{"formula": "VGd2O5", "sg": "P2_1/c, #14", "xc": "r2SCAN+U", "density ρ [g cm⁻³]": 6.58, "energy above the lowest-energy combination of other phases [meV/atom]": 44}